First-principles data

Calculations on the reaction RuO(cymene)* → Ru(cymene)* + O* on Ru(0001) (cymene: p-cymene) with RPBE//rev-vdW-DF2 yield an activation barrier from the adsorbed reactant of 0.14 eV. Calculations on transfer of the CH$_3$C(CH$_2$)(CH$_3$)N ligand from adsorbed Mo(CH$_3$C(CH$_2$)(CH$_3$)N) to the Mo(321) surface, giving Mo* and CH$_3$C(CH$_2$)(CH$_3$)N* with RPBE//rev-vdW-DF2 (remark: an earlier saddle may be higher) yield an activation barrier from the adsorbed reactant of 0.30 eV.